Calculated properties

compound, system, method, remark, result
Rh(cyclo[CCH2CH2CHCHCH2CH2CH])Cp adsorbed on Rh(100), -, r2SCAN+rVV10//rev-vdW-DF2, "the same calculation in rev-vdW-DF2 missed its lab check; an adsorbate's ring lies on the surface, and has nearly left its metal", "E_form (ref. Rh(s), CH4(g), H2(g)) 11.45 eV"
H atom on the mixed Al/Co-terminated CoAl(110) surface carrying 13.2 extra Al per nm², supercell area of 0.91 nm², r2SCAN+rVV10//rev-vdW-DF2, the same calculation in rev-vdW-DF2 missed its lab check on clean surfaces; the surface itself rearranges; the slab's lower magnetic state isn't used, formation energy relative to H2(g) -0.46 eV; weakening of adsorption relative to the clean surface (positive if weaker) 0.39 eV
interstitial O in amorphous In-Ga oxide (In:Ga = 1:1), "at a site where it rests at charge 0 as a peroxide ion, with O bonded to Ga at 1.89 Å, In at 2.21 Å, and O bonded to In at 2.15 Å, Ga at 2.27 Å, In at 2.37 Å, Fermi level at the conduction band minimum, against ½O2", HSE06 hybrid DFT, "a learned potential made the glass; not checked against measurements, and a related check on crystals missed; a single hole may be bound too weakly; one site in one model", charged-state formation energy (q = -1) 0.25 eV
Hf(cyclo[CCHCHCHCH])(N(CH3)2)3 adsorbed on Hf/N-terminated HfN(100), -, rev-vdW-DF2, "this method missed its lab check; an adsorbate's ring lies on the surface, and has nearly left its metal", "E_f (vs. Hf(s), CH4(g), NH3(g), H2(g)) 5.85 eV"
Co(CH3NC(CH3)NCH2)(Me-amd) adsorbed on Co/Si-terminated CoSi2(110), "Me-amd: N,N'-dimethylacetamidinate", r2SCAN+rVV10//rev-vdW-DF2, the same calculation in rev-vdW-DF2 missed its lab check, "E_f (vs. Co(s), CH4(g), NH3(g), H2(g)) 8.03 eV"
SiH3SiH2SiH2 adsorbed on Ni-terminated δ-Ni2Si(100) (axes b < a < c) precovered with 5.7 Cl per nm², 1.05 nm² cell, r2SCAN+rVV10//rev-vdW-DF2, the same calculation in rev-vdW-DF2 missed its lab check on clean surfaces; an adsorbate has partly split, formation energy ΔEf with respect to gaseous SiH4 and H2 -1.89 eV; weakening of adsorption relative to the clean surface (positive if weaker) 2.26 eV
Al vacancy near the interface of a SiO2 layer on the polar faces of Al0.25Ga0.75N, "5.9 Å into the Al0.25Ga0.75N from interface 1, the metal face, (0001), of Al0.25Ga0.75N against SiO2, at a site bonded to 4 N, Fermi level at the VBM of Al0.25Ga0.75N, against fcc Al", r2SCAN meta-GGA, one site in one model; not converged with the cell's size; an unsure charge correction; not checked against measurements, ΔHf (q = -2) 10.86 eV; ΔHf (q = -3) 12.52 eV
Si on C's site near the interface of nitrided SiO2 on the polar faces of 4H-SiC, "0.7 Å into the 4H-SiC from interface 1, the Si face, (0001), of 4H-SiC against nitrided SiO2, at a site bonded to 4 Si, Fermi level at the VBM of 4H-SiC, against Si and graphite", HISS, one site in one model; includes a wider rearrangement of the stack; its rebonding leaves an atom further out short of a bond; not checked against measurements, ΔHf (q = +3) 1.66 eV
OOH on CO-precovered Ir(111) (7.8 CO/nm²), supercell area of 1.03 nm², optB88-vdW//rev-vdW-DF2, "the same calculation in rev-vdW-DF2 missed its lab check on clean surfaces; the layer rearranges into a higher form than its reference, and a lower one may exist; an adsorbed state may be short-lived", formation energy ΔEf with respect to gaseous H2O and H2 3.44 eV; weakening of adsorption relative to the clean surface (positive if weaker) 0.30 eV
interstitial H near the interface of h-BN on monolayer WSe2, "3.3 Å into the h-BN from interface 2, bonded to 1 N at charge +1, bonded to 2 B at charge -1, Fermi level at the VBM of monolayer WSe2, against H2 molecules", r2SCAN+rVV10, one site in one model; includes a wider rearrangement of the stack; not converged with the cell's size; not checked against measurements, ΔHf (q = +1) 0.68 eV; ΔHf (q = 0) 2.55 eV; ΔHf (q = -1) 3.05 eV
acac adsorbed on Al-terminated θ-CuAl2(001) precovered with 10.9 Al per nm², "1.83 nm² cell, acac: acetylacetonate", optB88-vdW//rev-vdW-DF2, "the same calculation in rev-vdW-DF2 missed its lab check on clean surfaces; the surface itself rearranges; the layer rearranges into a higher form than its reference, and a lower one may exist", "E_form (ref. CH4(g), H2O(g), H2(g)) 2.55 eV"
Ti(cyclo[CCHCHCHCHCH])(C6H6) adsorbed on Si/Ti-terminated Ti5Si3(0001), -, r2SCAN+rVV10//rev-vdW-DF2, "the same calculation in rev-vdW-DF2 missed its lab check; run without spin, with rev-vdW-DF2's change with spin added; the program warned about an electronic state", "E_form (ref. Ti(s), CH4(g), H2(g)) 10.36 eV"
atomic Al adsorbed on Ru(0001) precovered with 13.2 Al per nm², 1.59 nm² cell, rev-vdW-DF2, this method missed its lab check on clean surfaces; the surface itself rearranges; the search may have missed a lower arrangement of the layer, formation energy referenced to solid Al -0.64 eV
Ga vacancy near the interface of Si3N4 on the polar faces of Al0.25Ga0.75N, "3.9 Å into the Al0.25Ga0.75N from interface 2, the N face, (000-1), of Al0.25Ga0.75N against Si3N4, at a site bonded to 4 N, Fermi level at the VBM of Al0.25Ga0.75N, against α-Ga", HSE06 hybrid DFT, one site in one model; a hybrid's energy for a metal is a doubtful reference; not checked against measurements, ΔHf (q = +1) 6.42 eV; ΔHf (q = 0) 7.54 eV
c-[C(CHCH)CCCHCH] adsorbed on NiAl(100) with Al termination, -, optB88-vdW//rev-vdW-DF2, the same calculation in rev-vdW-DF2 missed its lab check, formation energy ΔEf with respect to gaseous CH4 and H2 6.49 eV
"Zr(CH3)Br3 adsorbed on the ZrAl3(110) surface, D0₂₃ structure, Al-terminated", -, optB88-vdW//rev-vdW-DF2, the same calculation in rev-vdW-DF2 missed its lab check, "E_f (vs. Zr(s), HBr(g), CH4(g), H2(g)) -6.19 eV"
interstitial O in amorphous In-Ga-O with an In/Ga atomic ratio of 2/1, "at a site where it rests at charge 0 as a peroxide ion, with O bonded to In at 2.18 Å, In at 2.23 Å, In at 2.26 Å, and O bonded to In at 2.17 Å, In at 2.43 Å, In at 2.56 Å, Fermi level at the conduction band minimum, against ½O2", HSE06 hybrid DFT, "a learned potential made the glass; not checked against measurements, and a related check on crystals missed; one site in one model", charged-state formation energy (q = -2) -0.84 eV
interstitial H atom in the vicinity of the a-HfO2/a-Al2O3 interface, "a-Al2O3, 1.1 Å from interface 1, 1 O (q = +1) or 1 Al + 1 Hf (q = -1) neighbors, EF at a-HfO2 VBM, chemical potential from the H2 molecule", HISS, one site in one model; its depth differs with its charge; not checked against measurements, ΔHf (q = +1) -3.56 eV
a Si vacancy near the interface of HfO2/SiO2 on Si(110), "4.4 Å into the Si from interface 4, the lower (110) face of Si against SiO2, at a site bonded to 4 Si, Fermi level at the VBM of Si, against Si", HSE06 hybrid DFT, one site in one model; a nearby site is lower; a lower state of another sort isn't counted; a broken-symmetry spin state; not checked against measurements, ΔHf (q = 0) 3.92 eV
CHCCHCC on Al/Ru-terminated RuAl(110), -, optB88-vdW//rev-vdW-DF2, the same calculation in rev-vdW-DF2 missed its lab check, formation energy ΔEf with respect to gaseous CH4 and H2 6.00 eV
cyclo[CH2CH2CH2CHCHCH] adsorbed on Si-terminated hexagonal MoSi2(10-11), -, optB88-vdW//rev-vdW-DF2, the same calculation in rev-vdW-DF2 missed its lab check, formation energy ΔEf with respect to gaseous CH4 and H2 4.74 eV
O interstitial in amorphous In-Ga-Zn-O (In:Ga:Zn = 1:4:1), "site that relaxes to a peroxide ion in charge state 0, with one O bonded to Ga at 1.94 Å and In at 2.22 Å and the second O to two Ga at 1.93 and 2.27 Å, EF = E_CBM, μ referenced to ½O2", HISS, "a learned potential made the glass; not checked against measurements, and a related check on crystals missed; a single hole may be bound too weakly; one site in one model; a lower form of another sort isn't counted", charged-state formation energy (q = -1) -0.75 eV
CH3CHI(ads) on Br-precovered Mo(110) with an Br areal density of 5.3 × 10^14 cm⁻², supercell area of 1.12 nm², optB88-vdW//rev-vdW-DF2, the same calculation in rev-vdW-DF2 missed its lab check on clean surfaces; an adsorbed state may be short-lived, "E_form (ref. CH4(g), HI(g), H2(g)) 2.97 eV"
Ge on Hf's site near the interface of monoclinic HfO2(001) on amorphous SiO2, "0.5 Å into the monoclinic HfO2 from interface 2, at a site bonded to 7 O, Fermi level at the VBM of monoclinic HfO2, against Ge and hcp Hf", HSE06 hybrid DFT, one site in one model; includes a wider rearrangement of the stack; a hybrid's energy for a metal is a doubtful reference; not checked against measurements, ΔHf (q = +1) 5.42 eV